Simulation summary

Compound  Space group  Functional  Result  expt.
B4SiV4  Immm  r2SCAN meta-GGA  density 5.45 g/cm³; energy above competing phases 93 meV/atom; cohesive energy 6.08 eV/atom; states at Fermi level 0.43 per eV per atom  -
PdPtF6  P-31c  DFT (PBE)  density 6.23 g/cm³; energy above competing phases -67 meV/atom; cohesive energy 3.31 eV/atom  -
rhombohedral FOTm  -  DFT (PBEsol)  density 9.25 g/cm³  FOTm (phase not stated): density = 8.93 g/cm³
AsSeTi  Immm  r²SCAN+rVV10  density 6.26 g/cm³; energy above competing phases -1 meV/atom; cohesive energy 4.58 eV/atom; states at Fermi level 0.15 per eV per atom  -